First-principles data

GGA-PBEsol predicts that CrFe2Al (space group F-43m) (remark: doubtful) has a compression modulus of 174 GPa.
PET-OMat-S (machine-learned potential) gives Sm2MnIr2 (space group C2/m) a compression modulus of 104 GPa.
MACE-MPA-0 (machine-learned potential) gives Sn3Ge12Si (space group P3m1) a compression modulus of 64 GPa.
SevenNet-l3i5 (machine-learned potential) gives Cr₅Al₂C₃ (space group R-3m) a compression modulus of 199 GPa.